Calculated properties

crystal	symmetry	system	functional	result
Pd3P4S2	Pbca	temperature: 300	Boltzmann equation in r2SCAN+rVV10	mean lattice thermal conductivity at 300 K by the Boltzmann equation in r2SCAN 21.09 W/(m K); lattice thermal conductivity in r2SCAN with dispersion forces at 300 K in the worst direction 3.94 W/(m K); ratio of the best direction's lattice thermal conductivity to the worst's at 300 K by the Boltzmann equation in r2SCAN 7.71; mean width of the phonons, as a share of their frequency, in r2SCAN with dispersion forces at 300 K 0.5 %; share of the lattice thermal conductivity that is tunnelling between modes at 300 K by the Boltzmann equation in r2SCAN 0.52 %
LiAu2	R-3m	spin-orbit: if heavy	Ziman's formula (on r2SCAN's electron-phonon coupling, with PBEsol's spin-orbit correction)	rise of the phonon-limited resistivity with temperature at 300 K in r2SCAN, with any correction for spin-orbit coupling 0.348 % per K
ZnGa2GeN4	I-42m	temperature: 300, grain: 20	Boltzmann equation in r2SCAN	mean lattice thermal conductivity at 300 K by the Boltzmann equation in r2SCAN 88.67 W/(m K); lattice thermal conductivity in its worst direction at 300 K by the Boltzmann equation in r2SCAN 87.01 W/(m K); ratio of the best direction's lattice thermal conductivity to the worst's at 300 K by the Boltzmann equation in r2SCAN 1.06; mean width of the phonons, as a share of their frequency, at 300 K by the Boltzmann equation in r2SCAN 0.39 %; share of the lattice thermal conductivity that is tunnelling between modes at 300 K by the Boltzmann equation in r2SCAN 0.20 %; mean lattice thermal conductivity in r2SCAN at 300 K in grains of 20 nm 11.1 W/(m K)
Sn2OF2	C2/m	-	DFT (r2SCAN)	mean electron mass 1.08 m_e